Computed values

Q: What does r2SCAN give for SrCo2Si2 [Fddd] (remark: metallic, and in good metals electrons carry most of the heat)?
A: The Pugh's ductility index (B/G) is 2.40, the longitudinal sound velocity vL is 5.53 km s⁻¹, the shear sound velocity is 2.86 km s⁻¹, the vm is 3.21 km s⁻¹, the θD is 371 K and the minimum lattice thermal conductivity is 0.95 W/m·K.

Task: estimate the r2SCAN result for LiPaTa2O8 [C2/m].
Answer: cell volume per atom 12.7 Å3/atom

Task: estimate the r2SCAN result for CaScZr2N4 [Imma].
Answer: interband ε2 at 3 eV 4.9 and interband ε2 at 5 eV 4.3

Q: What does r2SCAN give for Y5Ir2Sb [I4/mcm]?
A: The L* value is 74, the CIELAB red-green coordinate a* is 0.00, the CIELAB yellow-blue coordinate b* is 3 and the metric chroma C*ab is 3.

Q: What does HSE06 give for C14H11IN2S [P-1]?
A: The calculated min. direct gap is 3.44 eV, the calculated band-gap energy (incl. SOC) is 3.37 eV and the calculated minimum vertical band gap in the presence of SOC is 3.44 eV.

Q: What does r2SCAN give for Pr2SiO4Te [Pbcm]?
A: The K0 is 114 GPa.

Task: estimate the r2SCAN result for Pt2MnIn [Pmmn].
Answer: product of resistivity and electron mean free path along the least favourable axis 35.9 ×10⁻¹⁶ Ω m²

Q: What does r2SCAN give for HfNb3(PO4)6 [R3]?
A: The number of electrons in occupied 5d states per Hf atom is 1.6, the occupied Hf 5d band centre relative to the VBM is -7.26 eV, the number of electrons in occupied 4d states per Nb atom is 2.4, the occupied Nb 4d band centre relative to the VBM is -7.15 eV, the number of electrons in occupied 3p states per P atom is 1.0 and the occupied P 3p band centre relative to the VBM is -8.62 eV.